a-InGaZnO4, Zn atom (neighbours O at 1.94, 2.04 and 2.10 Å; H at 1.66 Å; nearest metal Ga at 3.00 Å; 1.59 Å from the defect) at an O vacancy holding one H (charge -1; as H on metal; the missing O was bonded to 2 In and 2 Zn; nearest metals Zn at 1.6 Å, Zn at 2.2 Å, In at 2.3 Å, In at 2.6 Å and Zn at 3.1 Å); r²SCAN (remark: such values missed their lab check; a learned potential made the glass; it may ionize in a larger cell; metals trap two of the electrons, and in HSE06 such forms are almost never as stable as charge +1; includes a lasting rearrangement of the glass); QCC C_Q for Zn-67 -16.6 MHz; electric-field-gradient (EFG) asymmetry η 0.42